{"compound": "tetragonal Zn₂Rh₄TiMg", "space_group": "P4/mmm, No. 123", "system": "neutral antisite rhodium on the magnesium sublattice, calculated in a cell of 32 atoms", "method": "r2SCAN meta-GGA", "DOS near E_F (about ±0.4 eV) [states/eV per atom]": 0.488}
{"compound": "rhombohedral Au₃Pd₃Sc", "space_group": "R-3, No. 148", "method": "PET-MAD-S 1.6 (machine-learned potential)", "B_0 [GPa]": 128}
{"compound": "ScPb", "space_group": "Pnma", "method": "HSE06 hybrid DFT", "calculated E_g [eV]": 0.00}
{"compound": "AgCuF6", "space_group": "R-3", "method": "DFT (PBEsol)", "remark": "without LO-TO splitting", "highest Γ-point phonon frequency [1/cm]": 532}
{"compound": "rhombohedral InCdSbSe(11-20)", "space_group": "R3m, No. 160", "system": "6.7-Å-thick slab", "method": "HSE06 hybrid DFT", "average nearest-neighbor distance [Å]": 2.677, "film thickness measured between the outermost atomic centers [Å]": 5.234, "minimum interatomic distance [Å]": 2.589}
{"compound": "orthorhombic calcium titanium oxide", "space_group": "Pnma, No. 62", "system": "scandium on the titanium site, sublattice concentration 1/8", "method": "r2SCAN meta-GGA", "ΔE_sub [eV]": 2.18}
{"compound": "monoclinic Ga₂Ni₅Pt₂(001)", "space_group": "C2/m, No. 12", "system": "11.0-Å-thick slab", "method": "r2SCAN meta-GGA", "vacuum work function [eV]": 5.06}
{"compound": "RhMo₂Ta₃", "system": "slab cut parallel to the (010) plane, approximately 13 Å thick, {110} in cubic notation", "method": "HSE06 hybrid DFT", "vacuum work function [eV]": 4.91}